Simulation summary

[r2SCAN ΔSCF on r2SCAN+rVV10 geometries] fluorinated monoclinic HfO2(001), with 7.6 bridging F per nm², C atom (bonded to 3 H and Si; one of 5 alike) of intact adsorbed SiMe3(NHSiMe3), coverage 0.95 per nm² (remark: not checked against measurements; one of several forms of this termination; the surface is metastable, as it has a lower form): core-level C 1s binding-energy shift (relative to C bonded to 3 H and Si in gaseous SiMe3(NHSiMe3)) = 0.12 eV, initial-state part of the C 1s shift (relative to C bonded to 3 H and Si in gaseous SiMe3(NHSiMe3)) = 0.87 eV, final-state (screening) part of the C 1s shift (relative to C bonded to 3 H and Si in gaseous SiMe3(NHSiMe3)) = -0.75 eV
[ωB97M-V with measured sublimation enthalpies] reaction Co(Me-amd)2(g) + 21/10 (CH3)3CNH2(g) → Co(s) + 21/10 CH3C(CH2)NH2(g) + 14/5 CHCNH2(g) + 3/5 N2(g) + 9/2 CH4(g), Me-amd: N,N'-dimethylacetamidinate (remark: this method missed its lab check): reaction enthalpy at 298 K = 5.17 eV
[r2SCAN] hafnon (HfSiO4), complex formed by Al at the Si position and an O monovacancy, net charge +1 e: Bader charge of O (one atom 5.3 Å from the defect's centre) = -1.45 e, Bader charge of O (one atom 5.5 Å from the defect's centre) = -1.50 e
[r2SCAN+rVV10 on rev-vdW-DF2 geometries] uncoated GaN(10-10) substrate, ordered monolayer of the phosphonic acid C11H23O3P (R-PO(OH)2 → RPO3H* + H*, R = undec-10-enyl, H* on a surface anion) (remark: not checked against measurements; a small difference, which magnifies errors; at one density or more, protons moved, so the layer isn't quite the equation's product): reaction energy per added molecule (on going from 2.43 to 3.04 per nm², negative if favourable) = -6.3 eV, reaction energy per added molecule (on going from 3.04 to 4.06 per nm², negative if favourable) = -2.9 eV